ZrCoAs (P4/nmm) | PET-OMat-S (machine-learned potential) | elastic constant C11: 115.0 GPa | elastic constant C12: 130.6 GPa | elastic constant C13: 76.37 GPa | elastic constant C33: 236.8 GPa | elastic constant C44: 21.91 GPa
KIn6 (Pm-3m) | PET-OMAD-S (machine-learned potential) | elastic constant C11: 54.33 GPa | elastic constant C12: 7.03 GPa | elastic constant C44: -1.80 GPa
MgPdPtGe2 (I-4m2) | MACE-MPA-0 (machine-learned potential) (remark: doubtful: the cell is unstable against strain in DFT) | elastic constant C11: 88.01 GPa | elastic constant C12: 108.9 GPa | elastic constant C13: 100.8 GPa | elastic constant C33: 136.6 GPa | elastic constant C44: -5.52 GPa
YCrNi₆ (P4/mmm) | DFT-PBEsol | elastic constant C11: 261.7 GPa | elastic constant C12: 122.1 GPa | elastic constant C13: 132.0 GPa | elastic constant C33: 253.3 GPa | elastic constant C44: 84.65 GPa | Poisson's ratio (Hill average): 0.303
UCuSb (P63/mmc) | DFT-PBEsol (remark: doubtful: the cell is unstable against strain in DFT) | elastic constant C11: 112.2 GPa | elastic constant C12: 139.0 GPa | elastic constant C13: 78.88 GPa | elastic constant C33: 141.4 GPa | elastic constant C44: 87.00 GPa
Sr2Cu2Al (R-3m) | PET-OMat-S (machine-learned potential) (remark: doubtful: the cell is unstable against strain in DFT) | elastic constant C11: 86.15 GPa | elastic constant C12: 30.45 GPa | elastic constant C13: 2.93 GPa | elastic constant C33: 41.79 GPa | elastic constant C44: -5.71 GPa
Ga₆In₂N (Fm3̄m) | PET-OMat-S (machine-learned potential) | elastic constant C11: 25.70 GPa | elastic constant C12: 33.81 GPa | elastic constant C44: -2.44 GPa
MnFe₄Co₂Pt (I4/mmm) | DFT-PBEsol | elastic constant C11: 266.2 GPa | elastic constant C12: 188.2 GPa | elastic constant C13: 177.6 GPa | elastic constant C33: 285.1 GPa | elastic constant C44: 139.9 GPa | Poisson's ratio (Hill average): 0.317